Simulation summary

According to HSE06, oxygen interstitial close to the amorphous HfO₂/amorphous InGaZnO₄ interface (5.9 Å from interface 2 on the amorphous InGaZnO₄ side, bonds to 1 In, 1 O, 1 Zn in charge state 0 and to 1 Ga, 1 In, 1 Zn in charge state -2) (remark: one site in one model; a metastable level; the glass itself may hold the carrier; its depth differs with its charge; this method missed its lab check) has a (0/-1) charge transition level above the a-InGaZnO₄ VBM of 2.38 eV, a thermodynamic transition level (0/-1), energy below the conduction band minimum of amorphous InGaZnO₄ of 0.25 eV, a (0/-1) charge transition level above the a-HfO₂ VBM of 1.82 eV and a thermodynamic transition level (0/-1), energy below the conduction band minimum of amorphous HfO₂ of 3.73 eV.

According to LAK on r2SCAN geometries, a Ga atom (bonded to 4 O; 3.96 Å from the defect) at interstitial H (charge -1; as H on metal; nearest metals Ga at 1.7 Å, Zn at 1.7 Å, Ga at 3.0 Å, Ga at 3.1 Å and Ga at 3.2 Å) in amorphous gallium zinc oxide with an atomic Ga:Zn ratio of 5:1 (remark: such values missed their lab check; a learned potential made the glass; usually not the lowest form at this charge; includes a lasting rearrangement of the glass) has a ⁷¹Ga quadrupolar coupling constant C_Q of 15.5 MHz.

According to HSE06, an O atom (bonded to 2 Si at 1.62 Å with an angle of 124°; 3.3 Å from the defect's centre; 5.0 Å into the amorphous SiO2 from the other interface) at an O vacancy (charge 0; 5.2 Å into the amorphous SiO2 from the interface) in a stack of SiO₂ film on the Si(001) substrate in model 2 (remark: one small model of the interface) has an oxygen partial atomic charge (IAO scheme, ground state) of -0.92 e.

At the ωB97X-D3(BJ) level, gaseous CrCp(CO)2(NO)⁻ (doublet, anion of: dicarbonyl(cyclopentadienyl)(nitrosyl)chromium) shows a zero-point vibrational energy of 2.953 eV.

According to r2SCAN-D4//ωB97X-D3(BJ), the vapor-phase conversion of HfI₄ to Hf(N(CH₃)₂)I3 by protonolysis with HN(CH₃)₂ (byproduct HI) (remark: the same calculation in ωB97M-V missed its lab check on transition metals' reaction enthalpies) has a reaction enthalpy ΔHr (298 K) of 41.7 kJ mol⁻¹.

At the PBEsol level, AlN in the flat-layer P6_3/mmc-type hexagonal structure (planarity imposed), with Ga on 8.33% and Lu on 8.33% of cation sites (fully relaxed, single Al₄₀Ga₄Lu₄N₄₈ SQS) (remark: not checked against measurements) shows an energy relative to the wurtzite phase of 198.3 meV per formula unit.

At the r²SCAN level, the complex formed by a calcium-on-zirconium substitution and a nitrogen-on-oxygen substitution in monoclinic O₂Zr (charge +1, at a 3-fold site of O, C1 symmetry, atom: the defect's N, with 1 O, 2 Zr and 1 Ca as neighbours) shows an Einstein wavenumber ν̃_E in the stiffest direction with the remaining atoms held fixed of 1062 cm⁻¹, an Einstein wavenumber along the intermediate principal axis (all other atoms fixed) of 376 cm⁻¹ and a ν̃_E (softest axis, all other atoms fixed) of 343 cm⁻¹.

According to PBEsol on r2SCAN+rVV10 geometries, Zr in place of Zn at the 180° domain wall on (21-30) in wurtzite ZnO (an IDB* with a kink every 2½ cells, whose step moves those kinks, charge +2, one defect per 89 Å² of wall) (remark: not checked against measurements; uncorrected for its images' field, which can attract the wall) has a defect binding energy at the domain wall, where positive values favour binding of 0.259 eV and an absolute energy difference between the two domains of 0.001 eV.